compound	case	theory	remark	Ru height above the topmost atoms of the clean surface [Å]	off-site relaxation distance of ruthenium [Å]	Ru–Si NN distance [Å]	Ru–Sc NN distance [Å]	Bader effective charge of Ru [e]	maximum host-atom displacement Δr_max [Å]
ScSi(010) slab with one Ru atom substituted at the Si site 5.4 Å below its Sc-terminated surface	axes c < a < b	rev-vdW-DF2	run without spin, though it may be magnetic	-5.31	0.08	2.48	2.66	-1.83	0.06